Computed values

formula & system & functional & remark & result \\
\hline
amorphous mixed oxide of indium, gallium and zinc in the atomic proportions 5:1:3 & O atom (bonded to 1 In and 2 Zn at 2.02 to 2.20 Å), undefected host, quenched structure no. 3 & HSE06 on r2SCAN geometries & such values missed their lab check; a learned potential made the glass & quadrupole coupling C_Q of ¹⁷O -2.27 MHz \\
amorphous InGaZnO4 (cooled at 3 K/ps) & O atom (bonded to 3 In and 1 Ga at 1.88 to 2.31 Å), defect-free, quenched sample 2 & r2SCAN with semicore states & such values missed their lab check; a learned potential made the glass & quadrupole coupling C_Q of ¹⁷O -2.92 MHz \\
amorphous In-Ga oxide (In:Ga = 3:1) & O atom (bonded to 3 In and 1 Ga; 3.25 Å from the defect) at an O vacancy holding one H (charge +1; as H on metal; the missing O was bonded to 4 In; nearest metals In at 2.1 Å, In at 2.2 Å, In at 2.3 Å, In at 3.0 Å and Ga at 3.3 Å) & HSE06 on r2SCAN geometries & such values missed their lab check; a learned potential made the glass & quadrupole coupling C_Q of ¹⁷O 2.13 MHz \\
amorphous mixed oxide of indium, gallium and zinc in the atomic proportions 1:3:2 & O atom (bonded to 2 In and 2 Zn; 3.72 Å from the defect) at interstitial H (charge -1; as a hydroxyl; nearest metals Zn at 2.5 Å, In at 2.7 Å, Ga at 2.8 Å, In at 2.8 Å and In at 3.0 Å) & DFT-r2SCAN & such values missed their lab check; a learned potential made the glass; metals trap two of the electrons, and in HSE06 such forms are almost never as stable as charge +1; includes a lasting rearrangement of the glass & quadrupole coupling C_Q of ¹⁷O 2.50 MHz; field-gradient asymmetry η 0.67 \\
amorphous ternary oxide containing indium and gallium in a mole ratio of 1 to 2 & O atom (bonded to 1 In and 2 Ga at 1.82 to 2.12 Å), undefected host, quenched structure no. 2 & DFT-r2SCAN & such values missed their lab check; a learned potential made the glass & quadrupole coupling C_Q of ¹⁷O 5.09 MHz; field-gradient asymmetry η 0.52 \\
amorphous mixed oxide of indium, gallium and zinc in the atomic proportions 1:3:6 & O atom (bonded to 3 Zn; 2.72 Å from the defect) at an O vacancy (charge +2; the missing O was bonded to 1 In, 1 Ga and 1 Zn; nearest metals Ga at 2.3 Å, Zn at 2.4 Å, In at 2.5 Å, Ga at 2.7 Å and Zn at 3.2 Å) & DFT-r2SCAN & such values missed their lab check; a learned potential made the glass & quadrupole coupling C_Q of ¹⁷O 4.53 MHz; field-gradient asymmetry η 0.43 \\
amorphous mixed oxide of indium, gallium and zinc in the atomic proportions 5:1:6 & O atom (bonded to 2 In and 2 Zn at 2.01 to 2.22 Å), undefected host, quenched structure no. 2 & r2SCAN with semicore states & such values missed their lab check; a learned potential made the glass & quadrupole coupling C_Q of ¹⁷O -2.20 MHz \\
amorphous mixed oxide of indium, gallium and zinc in the atomic proportions 4:2:3 & O atom (bonded to 3 In and 1 Ga; 3.02 Å from the defect) at interstitial H (charge -1; as a hydroxyl; nearest metals Zn at 2.5 Å, In at 2.5 Å, In at 2.5 Å, In at 2.7 Å and Zn at 2.9 Å) & LAK on r2SCAN geometries & such values missed their lab check; a learned potential made the glass; it may ionize in a larger cell; metals trap two of the electrons, and in HSE06 such forms are almost never as stable as charge +1 & quadrupole coupling C_Q of ¹⁷O 2.00 MHz \\
amorphous mixed oxide of indium, gallium and zinc in the atomic proportions 4:1:1 & O atom (bonded to 3 In at 2.05 to 2.14 Å), undefected host, quenched structure no. 4 & r2SCAN with semicore states & such values missed their lab check; a learned potential made the glass & quadrupole coupling C_Q of ¹⁷O 2.16 MHz \\
amorphous ternary oxide containing indium and zinc in a mole ratio of 1 to 2 & O atom (bonded to 1 In and 3 Zn; 3.65 Å from the defect) at interstitial H (charge -1; as H on metal; nearest metals Zn at 1.7 Å, Zn at 1.7 Å, Zn at 1.8 Å, Zn at 2.8 Å and In at 3.2 Å) & LAK on r2SCAN geometries & such values missed their lab check; a learned potential made the glass; it may ionize in a larger cell; usually not the lowest form at this charge & quadrupole coupling C_Q of ¹⁷O -2.98 MHz \\
amorphous In-Ga-Zn oxide (In:Ga:Zn = 2:1:1) & O atom (bonded to 1 In, 2 Ga and 1 Zn; 3.17 Å from the defect) at interstitial H (charge +1; as a hydroxyl; nearest metals Ga at 2.3 Å, Zn at 2.5 Å, In at 2.7 Å, Ga at 2.7 Å and Zn at 2.8 Å) & LAK on r2SCAN geometries & such values missed their lab check; a learned potential made the glass & quadrupole coupling C_Q of ¹⁷O 2.68 MHz \\
amorphous In-Ga-Zn oxide (In:Ga:Zn = 10:1:1) & O atom (bonded to 2 In and 1 Ga; 2.65 Å from the defect) at interstitial H (charge -1; as H on metal; nearest metals In at 1.8 Å, In at 2.7 Å, In at 2.7 Å, In at 3.1 Å and In at 3.1 Å) & LAK on r2SCAN geometries & such values missed their lab check; a learned potential made the glass; usually not the lowest form at this charge & quadrupole coupling C_Q of ¹⁷O 4.61 MHz \\
amorphous In-Ga-Zn oxide (In:Ga:Zn = 3:1:1) & O atom (bonded to 3 In; 2.85 Å from the defect) at an O vacancy holding one H (charge -1; as H on metal; the missing O was bonded to 3 In; nearest metals In at 1.8 Å, In at 1.9 Å, In at 2.1 Å, Ga at 3.5 Å and In at 3.7 Å) & HSE06 on r2SCAN geometries & such values missed their lab check; a learned potential made the glass; it may ionize in a larger cell; metals trap two of the electrons, and in HSE06 such forms are almost never as stable as charge +1 & quadrupole coupling C_Q of ¹⁷O 5.24 MHz \\
amorphous In-Ga oxide (In:Ga = 1:1) & O atom (bonded to 1 In and 2 Ga at 1.83 to 2.05 Å), defect-free, quenched sample 4 & HSE06 on r2SCAN geometries & such values missed their lab check; a learned potential made the glass & quadrupole coupling C_Q of ¹⁷O 6.06 MHz \\
amorphous mixed oxide of indium, gallium and zinc in the atomic proportions 3:1:2 & O atom (bonded to 1 In, 1 Ga and 2 Zn; 3.58 Å from the defect) at interstitial H (charge -1; as H on metal; nearest metals In at 1.7 Å, Ga at 1.9 Å, Zn at 2.9 Å, Ga at 3.0 Å and Ga at 3.2 Å) & HSE06 on r2SCAN geometries & such values missed their lab check; a learned potential made the glass; usually not the lowest form at this charge & quadrupole coupling C_Q of ¹⁷O -3.11 MHz \\
amorphous Ga-Zn oxide (Ga:Zn = 1:2) & O atom (bonded to 1 Ga and 3 Zn at 1.85 to 2.17 Å), defect-free, quenched sample 2 & r2SCAN with semicore states & such values missed their lab check; a learned potential made the glass & quadrupole coupling C_Q of ¹⁷O 2.39 MHz \\
amorphous mixed oxide of indium, gallium and zinc in the atomic proportions 3:2:1 & O atom (bonded to 1 In and 2 Ga; 2.73 Å from the defect) at interstitial H (charge +1; as a hydroxyl; nearest metals In at 2.5 Å, In at 2.7 Å, In at 2.7 Å, In at 2.9 Å and Ga at 2.9 Å) & HSE06 on r2SCAN geometries & such values missed their lab check; a learned potential made the glass & quadrupole coupling C_Q of ¹⁷O 5.51 MHz \\
amorphous mixed oxide of indium, gallium and zinc in the atomic proportions 1:2:1 & O atom (bonded to 1 In, 2 Ga and 1 Zn; 3.87 Å from the defect) at an O vacancy (charge +2; the missing O was bonded to 1 In, 1 Ga and 1 Zn; nearest metals Zn at 2.1 Å, Ga at 2.7 Å, In at 2.9 Å, Zn at 3.4 Å and Ga at 3.5 Å) & LAK on r2SCAN geometries & such values missed their lab check; a learned potential made the glass; includes a lasting rearrangement of the glass & quadrupole coupling C_Q of ¹⁷O 4.51 MHz \\
amorphous In-Ga-Zn oxide (In:Ga:Zn = 2:3:1) & O atom (bonded to 2 In, 1 Ga and 1 Zn; 3.19 Å from the defect) at an O vacancy holding one H (charge +1; as H on metal; the missing O was bonded to 1 In and 2 Ga; nearest metals Ga at 2.0 Å, In at 2.0 Å, Ga at 2.4 Å, Ga at 3.5 Å and Zn at 3.5 Å) & DFT-r2SCAN & such values missed their lab check; a learned potential made the glass & quadrupole coupling C_Q of ¹⁷O -2.88 MHz; field-gradient asymmetry η 0.36 \\
amorphous mixed oxide of indium, gallium and zinc in the atomic proportions 1:1:2 & O atom (bonded to 1 In and 3 Zn; 3.73 Å from the defect) at interstitial H (charge +1; as a hydroxyl; nearest metals Zn at 2.3 Å, Zn at 2.5 Å, Ga at 2.5 Å, In at 2.9 Å and Ga at 3.0 Å) & HSE06 on r2SCAN geometries & such values missed their lab check; a learned potential made the glass & quadrupole coupling C_Q of ¹⁷O 2.17 MHz \\
amorphous-phase Ga₂O₃ & O atom (bonded to 3 Ga; 2.88 Å from the defect) at an O vacancy holding one H (charge +1; as H on metal; the missing O was bonded to 3 Ga; nearest metals Ga at 1.8 Å, Ga at 2.0 Å, Ga at 2.3 Å, Ga at 3.1 Å and Ga at 3.2 Å) & DFT-r2SCAN & such values missed their lab check; a learned potential made the glass & quadrupole coupling C_Q of ¹⁷O 4.96 MHz; field-gradient asymmetry η 0.76 \\
amorphous ternary oxide containing gallium and zinc in a mole ratio of 1 to 5 & O atom (bonded to 3 Zn; 3.05 Å from the defect) at an O vacancy (charge 0; the missing O was bonded to 4 Zn; nearest metals Zn at 1.5 Å, Zn at 1.7 Å, Zn at 2.0 Å, Zn at 2.1 Å and Zn at 2.8 Å) & DFT-r2SCAN & such values missed their lab check; a learned potential made the glass & quadrupole coupling C_Q of ¹⁷O 4.89 MHz; field-gradient asymmetry η 0.26 \\
amorphous mixed oxide of indium, gallium and zinc in the atomic proportions 2:2:1 & O atom (bonded to 3 In and 1 Zn at 1.93 to 2.61 Å), undefected host, quenched structure no. 8 & HSE06 on r2SCAN geometries & such values missed their lab check; a learned potential made the glass & quadrupole coupling C_Q of ¹⁷O 2.32 MHz \\
amorphous ternary oxide containing indium and gallium in a mole ratio of 1 to 5 & O atom (bonded to 3 Ga; 3.06 Å from the defect) at an O vacancy holding one H (charge -1; as H on metal; the missing O was bonded to 3 Ga; nearest metals Ga at 2.1 Å, Ga at 2.2 Å, Ga at 2.3 Å, Ga at 3.1 Å and Ga at 3.7 Å) & DFT-r2SCAN & such values missed their lab check; a learned potential made the glass; metals trap two of the electrons, and in HSE06 such forms are almost never as stable as charge +1; includes a lasting rearrangement of the glass & quadrupole coupling C_Q of ¹⁷O 5.17 MHz; field-gradient asymmetry η 0.45 \\